First-principles data

r²SCAN+D3(BJ) gives LaSc2F3At6 (Cm) an a of 7.056 Å, a unit-cell parameter b of 12.24 Å, a unit-cell edge length c of 8.386 Å, a density of 7.384 g/cm^3, a nearest-neighbor distance averaged over all atoms of 2.699 Å and a β (conventional cell) of 106.3 °.
rev-vdW-DF2 predicts that Mg2In2O5 (R3m) (remark: doubtful: it includes the strain energy of another functional's geometry) has a heat of formation of -2.17 eV atom⁻¹.
PET-OMAD-S (machine-learned potential) gives AgIn2AsSe2 (I-4m2) a mean atomic volume of 27.7 Å³ per atom.
PBEsol+DMFT gives VNi2Ga (P4/mmm) a calculated bandgap energy of 0.00 eV.
optB88-vdW predicts that TaGeAs (I4mm) has a mean atomic volume of 17.1 Å³ per atom.
DFT (LDA) predicts that Pb2Zn2S3Te (R3m) has a heat of formation of -0.48 eV atom⁻¹.
DFT (r2SCAN) gives ZrTi3Ta4Si4 (I4mm) a near-Fermi-level density of states (DOS, window half-width ≈ 0.4 eV) of 0.491 states/eV per atom, a maximum zone-centre phonon frequency ω_max of the modelled cell of 403.9 cm⁻¹ and an E_mix (ref. ZrTaSi and TiTaSi, both P4/nmm) of 14.06 meV atom⁻¹.
hybrid DFT (HSE06) gives AgAuGa2Se4 (I-4) a me* of 0.08 m0.
vdW-DF2 predicts that Li4ZnN2 (R-3m) has a calculated bandgap energy of 1.28 eV.
hybrid DFT (HSE06) gives IrSe2 (P42/mnm) a min. optical phonon freq. at Γ (imag. as negative) of -94.64 cm⁻¹.
PET-OMAD-S (machine-learned potential) gives AgSbTe2 (R-3m) a Hill shear modulus of 21.63 GPa, an isotropic Young's modulus in the Voigt–Reuss–Hill (VRH) scheme of 57.20 GPa, a C11 of 84.70 GPa, a C12 of 37.28 GPa, a C13 of 43.45 GPa and a C33 of 67.23 GPa.
DFT (r2SCAN) predicts that Zr2InN MAX phase has a resistivity ρ at 300 K of 30.9 micro-ohm cm.
HSE06+BSE gives SrBO3 (P1) a lowest direct exciton binding energy of 3.567 eV.
hybrid DFT (HSE06) gives Pt2AgAu (P2/m) a min. optical phonon freq. at Γ (imag. as negative) of 65.15 cm⁻¹.
vdW-DF3-opt1 gives WP4 (C2/m) a near-Fermi-level density of states (DOS, window half-width ≈ 0.2 eV) of 0.333 states/eV per atom.
vdW-DF3-opt1 gives CuInSn (P42/mmc) (remark: doubtful: it includes the strain energy of another functional's geometry) a ΔE (vs. F-43m phase) of -1.85 meV atom⁻¹.